First-principles data

With DFT (r2SCAN), we obtain for orthorhombic MoCu [Pmma] a mass per unit volume of 9.732 g/cm³, a nearest-neighbor distance averaged over all atoms of 2.600 Å, a unit-cell parameter a of 4.361 Å, a unit-cell edge length b of 2.626 Å, a c-axis lattice parameter of 4.753 Å and an average distance from the Cu site to its 12 nearest neighbors of 2.678 Å.

With r²SCAN+rVV10, we obtain for trigonal Ti2SSe2Te [P3m1] a mass per unit volume of 5.036 g/cm³, a nearest-neighbor distance averaged over all atoms of 2.540 Å, a unit-cell parameter a of 3.558 Å, a c-axis lattice parameter of 12.43 Å and an average distance from the Ti site to its 6 nearest neighbors of 2.574 Å.